- rhombohedral ScZn3AlO6 (space group R3m, #160): rigid-ion Morse (force field) lowest zone-centre optic mode frequency (negative when imaginary) 67.76 cm^-1